transition-state theory on optB88-vdW//r2SCAN+rVV10 run on amorphous HfO2 surface bearing 6.7 OH groups per nm², reaction HfCl4 → HfCl3* + Cl* at a full inhibitor layer of isopropanol (bound by iPrOH + OH* → C3H7O* + H2O; 5.0 per nm²), 1.19 nm² supercell, gas pressure 10 Pa (remark: not checked against measurements; from a constrained structure, not a true saddle; includes a rearrangement of the surface; one patch of a glass that a learned potential made; other bonds change too; the product can fall back, so it assumes a further step that takes 1 s; with estimated vibrations) finished: log10 of the net rate per site in s⁻¹, ignoring competing reactions (150 °C) = -11.2, log10 of the net rate per site in s⁻¹, ignoring competing reactions (250 °C) = -9.4, log10 of the net rate per site in s⁻¹, ignoring competing reactions (350 °C) = -8.5
transition-state theory on rev-vdW-DF2//r2SCAN+rVV10 run on bare TiN(100), reaction Ru(tmm)(CO)3 → Ru(tmm)(CO)2* + CO* (Ru(tmm)(CO)3 = tricarbonyl(trimethylenemethane)ruthenium) at a full inhibitor layer of octylphosphonic acid (bound by OctPO3H2 → PC8H18O3* + ½ H2; 5.0 per nm²), less one molecule per cell,, 1.78 nm² cell, gas at 10 Pa (remark: not checked against measurements; from a constrained structure, not a true saddle; its electronic state is in doubt; with estimated vibrations) finished: Arrhenius activation energy of the reaction from the adsorbed state (250 °C) = 3.64 eV, log10 of the rate constant of the reaction from the adsorbed state in s⁻¹ (250 °C) = -23.8
transition-state theory on optB88-vdW//r2SCAN+rVV10 run on W(110)-(2×1)-O (0.5 ML, threefold hollow sites), reaction [C6H6N]* + Hf(NMe2)4 → NMe2* + [C6H6N]Hf(NMe2)3 (Hf(NMe2)4 = tetrakis(dimethylamido)hafnium) at a full inhibitor layer of aniline (bound by aniline → C6H6N* + ½ H2; 3.5 per nm²), less one molecule per cell,, 1.70 nm² supercell, gas pressure 10 Pa (remark: not checked against measurements; from a constrained structure, not a true saddle; with estimated vibrations) finished: log10 of the rate constant of the reaction from the adsorbed state in s⁻¹ (250 °C) = -13.2